Calculated properties

compound & space group & theory & inverse range of the screening [Å⁻¹] \\
\hline
thallium pyrovanadate (Tl$_{4}$V$_{2}$O$_{7}$) & #164 & a fit to the RPA's screening (on r²SCAN's bands) & 1.25 \\
MgCl6 & P-1 & a fit to the RPA's screening (on r²SCAN's bands) & 1.23 \\